First-principles data

| Compound | Space group | Case | Method | Result |
|---|---|---|---|---|
| Hf5ZrN5 | C2/m | - | r²SCAN | formation energy -1.75 eV/atom |
| Sr4Pd5Zn3 | P-6m2 | - | r²SCAN | volume 23.9 Å³/atom |
| Ba-Fe-Al compound BaFe2Al9 | P6/mmm, #191 | (20-21) facet | r²SCAN | work function 3.97 eV |
| Cu3Nb2O8 | P-1 | (001) surface | r²SCAN | ionization energy 6.93 eV |